compound & case & functional & Hirshfeld net atomic charge of the reacting hydrogen in the activated complex [e] & Hirshfeld net atomic charge of the reacting tin in the activated complex [e] & Hirshfeld net atomic charge of the reacting nitrogen in the activated complex [e] & post-reaction HOMO level of the slab relative to E_vac (any gaseous by-product removed) [eV] & slab LUMO energy relative to vacuum after the reaction step (any gaseous product removed) [eV] \\
\hline
α-cristobalite SiO2(101) with 4.9 single silanols per nm² & reaction Ge-O-H* + Sn(NMe2)4 → Ge-O-Sn(NMe2)3* + HNMe2 (next cycle's ligand exchange; following O-H* + GeCl4 → O-GeCl3* + HCl and then O-GeCl3* + H2O → O-GeCl2(OH)* + HCl and then O-GeCl2(OH)* + H2O → O-GeCl(OH)2* + HCl and then O-GeCl(OH)2* + H2O → O-Ge(OH)3* + HCl; the grafted Ge is bonded to one O of the surface), 1.63 nm² cell & r²SCAN+rVV10 & 0.07 & 0.68 & -0.13 & -5.32 & -1.80 \\